DFT results

Compound	Space group	Method	Remark	Result
Pd2Pt	P-3m1	r²SCAN, intrinsic part, bands filled at 300 K	-	SHC for spin along the spin-current direction (r2SCAN) 370 ħ/e S/cm; intrinsic spin Hall conductivity calculated with r²SCAN 1379 ħ/e S/cm
rhombohedral Pt$_{7}$Al$_{3}$O$_{6}$	No. 166	r²SCAN, intrinsic part, bands filled at 300 K	-	SHC for spin along the spin-current direction (r2SCAN) 643 ħ/e S/cm; intrinsic spin Hall conductivity calculated with r²SCAN 579 ħ/e S/cm
Ni3Ti-type ZrPt$_{3}$	-	r²SCAN, intrinsic part, bands filled at 300 K	two meshes differ by 12	SHC for spin along the spin-current direction (r2SCAN) 24 ħ/e S/cm
monoclinic Bi$_{3}$AsSe$_{2}$	No. 15	r²SCAN, intrinsic part, bands filled at 300 K	-	SHC for spin along the spin-current direction (r2SCAN) 78 ħ/e S/cm; intrinsic spin Hall conductivity calculated with r²SCAN 273 ħ/e S/cm
HfTa2Sn	P42/mmc	r²SCAN, intrinsic part, bands filled at 300 K	-	SHC for spin along the spin-current direction (r2SCAN) 246 ħ/e S/cm; intrinsic spin Hall conductivity calculated with r²SCAN -472 ħ/e S/cm
trigonal Ta$_{9}$WGa$_{6}$C$_{2}$	No. 149	r²SCAN, intrinsic part, bands filled at 300 K	two meshes differ by 20	SHC for spin along the spin-current direction (r2SCAN) 39 ħ/e S/cm
trigonal Ta$_{8}$MoGa$_{2}$Sn	No. 164	r²SCAN, intrinsic part, bands filled at 300 K	-	SHC for spin along the spin-current direction (r2SCAN) 239 ħ/e S/cm; intrinsic spin Hall conductivity calculated with r²SCAN -1480 ħ/e S/cm
hexagonal LiIrTe	No. 194	r²SCAN, intrinsic part, bands filled at 300 K	-	SHC for spin along the spin-current direction (r2SCAN) 195 ħ/e S/cm; intrinsic spin Hall conductivity calculated with r²SCAN 663 ħ/e S/cm
TiTaWSb	Pmmm	r²SCAN, intrinsic part, bands filled at 300 K	-	SHC for spin along the spin-current direction (r2SCAN) 92 ħ/e S/cm; intrinsic spin Hall conductivity calculated with r²SCAN -595 ħ/e S/cm
orthorhombic HfNb$_{2}$C$_{2}$	No. 71	r²SCAN, intrinsic part, bands filled at 300 K	-	SHC for spin along the spin-current direction (r2SCAN) 273 ħ/e S/cm; intrinsic spin Hall conductivity calculated with r²SCAN -569 ħ/e S/cm
tetragonal Li$_{3}$Ir$_{3}$In$_{2}$	No. 115	r²SCAN, intrinsic part, bands filled at 300 K	-	SHC for spin along the spin-current direction (r2SCAN) 330 ħ/e S/cm; intrinsic spin Hall conductivity calculated with r²SCAN 509 ħ/e S/cm
orthorhombic NaAu$_{2}$Tl	No. 63	r²SCAN, intrinsic part, bands filled at 300 K	-	SHC for spin along the spin-current direction (r2SCAN) 83 ħ/e S/cm; intrinsic spin Hall conductivity calculated with r²SCAN 66 ħ/e S/cm
Sc2IrIn	Fm-3m	r²SCAN, intrinsic part, bands filled at 300 K	-	SHC for spin along the spin-current direction (r2SCAN) 0 ħ/e S/cm; intrinsic spin Hall conductivity calculated with r²SCAN 114 ħ/e S/cm
rhombohedral Hf$_{2}$PbC	No. 166	r²SCAN, intrinsic part, bands filled at 300 K	-	SHC for spin along the spin-current direction (r2SCAN) 190 ħ/e S/cm; intrinsic spin Hall conductivity calculated with r²SCAN -448 ħ/e S/cm